Calculated properties

## Lu2Sc4TaO12 (P1)
r2SCAN results
ΔH_f: -3.6 eV/atom

## Zr6Al2GaN3 (C2/m)
r2SCAN results
ΔH_f: -1.2 eV/atom